Calculated properties

Task: estimate the r2SCAN+rVV10 result for initially bare β-Si3N4(10-10), after adsorbing 6.8 HF per nm² (1.32 nm² cell) (remark: a rebuilt layer, which a real surface needn't reach; from a provisional projection).
Answer: mean H-N ICOHP (added H bonded to 1 N) -8.80 eV and mean H-N bond order ICOBI (added H bonded to 1 N) 0.86